We ran learned potential, on a structure that it relaxed and DFT didn't on the Sc2BiSb (10-14) surface (space group R-3m) (slab: large) and found that its adsorption energy of O by a learned potential, on a structure that it relaxed and DFT didn't is -0.51 eV.